Calculated properties

| formula | case | functional | remark | result |
|---|---|---|---|---|
| NiSi(010) (clean surface, Pnma indexing, b = shortest axis) | Si atom (bonded to 3 H and N) of intact adsorbed trisilylamine, adsorption density 0.89 nm⁻² | RPBE ΔSCF on r2SCAN+rVV10 geometries | its lab check passed, but had no case like this; the thin slab distorts; the surface is metastable, as it has a lower form; partly dissociated, with a bond stretched by over 18%; at best metastable, as a reacted form is lower | core-level Si 2p3/2 binding energy (from the Fermi level, calibrated to one measured line) 101.31 eV; core-level Si 2p3/2 binding-energy shift (relative to the substrate's own line) 1.63 eV |
| free-standing (10-11) film of 8 cation layers cut from hexagonal (P-3m1) La2O3 | Miller indices referred to a 3.9 × 3.9 × 6.1 Å cell, clean surface | r2SCAN+rVV10 | not checked against measurements; the k-mesh can miss a band edge | ionisation energy (mean of both faces) 2.38 eV; electron affinity (mean of both faces) 0.83 eV; calculated band gap (counting any surface states) 1.54 eV |